Formula	Case	Theory	Remark	Result
non-crystalline In-Zn oxide of metal composition In:Zn = 1:2	Zn atom (bonded to 4 O at 1.90 to 2.11 Å), defect-free, melt-quenched sample 7	LAK on r2SCAN geometries	such values missed their lab check; a learned potential made the glass	electric quadrupole interaction constant C_Q(⁶⁷Zn) 27.5 MHz
amorphous In-Zn oxide (In:Zn = 1:3)	Zn atom (bonded to 4 O at 1.93 to 2.03 Å), defect-free, quenched sample 6	LAK on r2SCAN geometries	such values missed their lab check; a learned potential made the glass	electric quadrupole interaction constant C_Q(⁶⁷Zn) 25.5 MHz
amorphous Ga-Zn oxide (Ga:Zn = 1:2)	Zn atom (bonded to 5 O; 3.38 Å from the defect) at an O vacancy (charge 0; the missing O was bonded to 1 Ga and 2 Zn; nearest metals Ga at 1.5 Å, Zn at 1.5 Å, Zn at 2.1 Å, Ga at 3.2 Å and Zn at 3.4 Å)	r2SCAN meta-GGA	such values missed their lab check; a learned potential made the glass	electric quadrupole interaction constant C_Q(⁶⁷Zn) -23.3 MHz; electric field gradient asymmetry parameter 0.78
amorphous In-Zn oxide (In:Zn = 1:1)	Zn atom (bonded to 4 O at 1.88 to 2.11 Å), defect-free, quenched sample 7	r2SCAN with semicore states	such values missed their lab check; a learned potential made the glass	electric quadrupole interaction constant C_Q(⁶⁷Zn) -27.9 MHz
non-crystalline In-Zn oxide of metal composition In:Zn = 1:5	Zn atom (bonded to 4 O; 2.31 Å from the defect) at interstitial H (charge +1; as a hydroxyl; nearest metals Zn at 2.3 Å, Zn at 2.3 Å, Zn at 2.6 Å, Zn at 2.6 Å and Zn at 2.7 Å)	LAK on r2SCAN geometries	such values missed their lab check; a learned potential made the glass; the sign means little, as η is near 1	electric quadrupole interaction constant C_Q(⁶⁷Zn) 13.5 MHz
non-crystalline Ga-Zn oxide of metal composition Ga:Zn = 1:5	Zn atom (bonded to 4 O; 3.09 Å from the defect) at interstitial H (charge -1; as H on metal; nearest metals Zn at 1.6 Å, Zn at 1.7 Å, Zn at 3.1 Å, Zn at 3.5 Å and Ga at 3.5 Å)	r2SCAN meta-GGA	such values missed their lab check; a learned potential made the glass; usually not the lowest form at this charge; includes a lasting rearrangement of the glass	electric quadrupole interaction constant C_Q(⁶⁷Zn) -16.9 MHz; electric field gradient asymmetry parameter 0.83
amorphous phase of In-Ga-Zn-O with 1:3:2 cation stoichiometry	Zn atom (bonded to 4 O at 1.95 to 2.00 Å), defect-free, melt-quenched sample 8	LAK on r2SCAN geometries	such values missed their lab check; a learned potential made the glass	electric quadrupole interaction constant C_Q(⁶⁷Zn) -16.9 MHz
low-density a-InGaZnO4 (ρ = 5.53 g/cm³)	Zn atom (bonded to 4 O; 3.34 Å from the defect) at an O vacancy holding one H (charge -1; as H on metal; the missing O was bonded to 1 Ga and 2 Zn; nearest metals Zn at 1.2 Å, Zn at 1.8 Å, Ga at 1.9 Å, Zn at 3.3 Å and Ga at 3.8 Å)	r2SCAN meta-GGA	such values missed their lab check; a learned potential made the glass; it may ionize in a larger cell; metals trap two of the electrons, and in HSE06 such forms are almost never as stable as charge +1	electric quadrupole interaction constant C_Q(⁶⁷Zn) -28.1 MHz; electric field gradient asymmetry parameter 0.72
non-crystalline In-Zn oxide of metal composition In:Zn = 2:1	Zn atom (bonded to 4 O at 1.93 to 2.09 Å), defect-free, melt-quenched sample 8	LAK on r2SCAN geometries	such values missed their lab check; a learned potential made the glass	electric quadrupole interaction constant C_Q(⁶⁷Zn) 36.4 MHz
non-crystalline Ga-Zn oxide of metal composition Ga:Zn = 1:1	Zn atom (with a share of the trapped electrons; neighbours O at 1.95, 2.09 and 2.14 Å; H at 2.18 Å; nearest metal Ga at 2.47 Å; 2.08 Å from the defect) at an O vacancy holding one H (charge -1; as H on metal; the missing O was bonded to 2 Ga and 1 Zn; nearest metals Ga at 1.9 Å, Zn at 2.1 Å, Ga at 2.6 Å, Zn at 3.0 Å and Zn at 3.1 Å)	HSE06 on r2SCAN geometries	such values missed their lab check; a learned potential made the glass; metals trap two of the electrons	electric quadrupole interaction constant C_Q(⁶⁷Zn) 39.3 MHz; electric field gradient asymmetry parameter 0.70
amorphous phase of In-Ga-Zn-O with 1:1:4 cation stoichiometry	Zn atom (neighbours O at 2.07, 2.10, 2.13 and 2.27 Å; H at 1.67 Å; nearest metal In at 2.80 Å; 1.67 Å from the defect) at an O vacancy with one H 4.2 Å away (charge -1; as H on metal; the missing O was bonded to 1 In and 3 Zn; the metals nearest to the vacant site are Ga at 1.5 Å, In at 1.8 Å, Zn at 2.5 Å, Zn at 2.6 Å and Zn at 3.3 Å)	r2SCAN meta-GGA	such values missed their lab check; a learned potential made the glass; metals trap two of the electrons, and in HSE06 such forms are almost never as stable as charge +1	electric quadrupole interaction constant C_Q(⁶⁷Zn) -16.9 MHz; electric field gradient asymmetry parameter 0.77
amorphous phase of In-Ga-Zn-O with 1:3:6 cation stoichiometry	Zn atom (bonded to 4 O; 2.13 Å from the defect) at an O vacancy (charge +2; the missing O was bonded to 1 Ga and 3 Zn; nearest metals Zn at 2.0 Å, Zn at 2.1 Å, Zn at 2.1 Å, Ga at 2.5 Å and Zn at 3.2 Å)	r2SCAN meta-GGA	such values missed their lab check; a learned potential made the glass	electric quadrupole interaction constant C_Q(⁶⁷Zn) -12.7 MHz; electric field gradient asymmetry parameter 0.77
amorphous phase of In-Ga-Zn-O with 1:2:1 cation stoichiometry	Zn atom (bonded to 4 O at 1.92 to 2.21 Å), defect-free, melt-quenched sample 8	LAK on r2SCAN geometries	such values missed their lab check; a learned potential made the glass	electric quadrupole interaction constant C_Q(⁶⁷Zn) 33.2 MHz
amorphous phase of In-Ga-Zn-O with 2:3:1 cation stoichiometry	Zn atom (bonded to 5 O; 3.50 Å from the defect) at interstitial H (charge -1; as H on metal; nearest metals Ga at 1.6 Å, Ga at 2.3 Å, Ga at 2.5 Å, Ga at 2.7 Å and Ga at 3.0 Å)	LAK on r2SCAN geometries	such values missed their lab check; a learned potential made the glass; usually not the lowest form at this charge	electric quadrupole interaction constant C_Q(⁶⁷Zn) -24.3 MHz
amorphous In-Ga-Zn oxide (In:Ga:Zn = 5:1:3)	Zn atom (neighbours O at 1.95, 1.95 and 2.03 Å; H at 1.63 Å; nearest metal Zn at 2.70 Å; 1.63 Å from the defect) at an O vacancy holding one H (charge +1; as H on metal; the missing O was bonded to 2 In and 2 Zn; nearest metals Zn at 1.9 Å, Zn at 2.0 Å, In at 2.2 Å, In at 2.4 Å and Ga at 3.3 Å)	r2SCAN meta-GGA	such values missed their lab check; a learned potential made the glass	electric quadrupole interaction constant C_Q(⁶⁷Zn) -17.2 MHz; electric field gradient asymmetry parameter 0.64
amorphous phase of In-Ga-Zn-O with 2:1:3 cation stoichiometry	Zn atom (bonded to 4 O; 3.95 Å from the defect) at interstitial H (charge -1; as a hydroxyl; nearest metals Zn at 2.4 Å, Zn at 2.5 Å, Ga at 2.5 Å, In at 2.8 Å and Ga at 3.0 Å)	r2SCAN meta-GGA	such values missed their lab check; a learned potential made the glass; metals trap two of the electrons, and in HSE06 such forms are almost never as stable as charge +1; includes a lasting rearrangement of the glass	electric quadrupole interaction constant C_Q(⁶⁷Zn) 18.7 MHz; electric field gradient asymmetry parameter 0.57
amorphous phase of In-Ga-Zn-O with 10:1:1 cation stoichiometry	Zn atom (bonded to 4 O; 3.82 Å from the defect) at an O vacancy holding two H (charge +2; as one H on metal and a hydroxyl; the missing O was bonded to 3 In and 1 Ga; nearest metals Ga at 1.8 Å, In at 2.2 Å, In at 2.5 Å, In at 2.8 Å and In at 3.6 Å)	r2SCAN meta-GGA	such values missed their lab check; a learned potential made the glass; includes a lasting rearrangement of the glass	electric quadrupole interaction constant C_Q(⁶⁷Zn) 26.7 MHz; electric field gradient asymmetry parameter 0.62
non-crystalline Ga-Zn oxide of metal composition Ga:Zn = 2:1	Zn atom (bonded to 4 O at 1.94 to 2.02 Å), defect-free, melt-quenched sample 4	LAK on r2SCAN geometries	such values missed their lab check; a learned potential made the glass	electric quadrupole interaction constant C_Q(⁶⁷Zn) 19.2 MHz
amorphous In-Ga-Zn oxide (In:Ga:Zn = 5:1:6)	Zn atom (neighbours O at 1.93, 1.95 and 1.96 Å; H at 1.73 Å; nearest metal Zn at 3.00 Å; 1.73 Å from the defect) at an O vacancy holding one H (charge -1; as H on metal; the missing O was bonded to 2 In and 2 Zn; nearest metals Zn at 2.0 Å, In at 2.0 Å, Zn at 2.2 Å, In at 2.4 Å and Zn at 3.1 Å)	LAK on r2SCAN geometries	such values missed their lab check; a learned potential made the glass; it may ionize in a larger cell; metals trap two of the electrons, and in HSE06 such forms are almost never as stable as charge +1	electric quadrupole interaction constant C_Q(⁶⁷Zn) 19.9 MHz; electric field gradient asymmetry parameter 0.09